loss of one O atom from adsorbed HCOO to the Ir(100) surface, leaving HCO* and O* by r2SCAN+rVV10//rev-vdW-DF2 (remark: the same calculation in rev-vdW-DF2 missed its lab check) => E_TS − E_IS, with the adsorbed reactant as initial state 0.73 eV
reaction RhCp(CO)2* → RhCp(CO)* + CO* on Rh(100) by optB88-vdW//rev-vdW-DF2 (remark: the same calculation in rev-vdW-DF2 missed its lab check; an adsorbate's ring lies on the surface, and has nearly left its metal) => E_TS − E_IS, with the adsorbed reactant as initial state 0.14 eV
dissociation of Ru(acac)3* into Ru(acac)2* and acac* on Ru(10-15) with 10.6 preadsorbed B atoms per nm², 1.69 nm² cell, acac: acetylacetonate by rev-vdW-DF2 (remark: this method missed its lab check on clean surfaces' barriers; the surface itself rearranges; the program warned about an electronic state; the search may have missed a lower arrangement of the layer; DFT didn't follow the whole path) => E_TS − E_IS, with the adsorbed reactant as initial state 0.70 eV
the reaction HCOOH* → COOH* + H* on Mo(110) precovered with 2.9 (CH3)3CN per nm², 1.75 nm² cell by rev-vdW-DF2 (remark: this method missed its lab check on clean surfaces' barriers) => E_TS − E_IS, with the adsorbed reactant as initial state 0.18 eV, reverse activation barrier from the separately adsorbed products 0.91 eV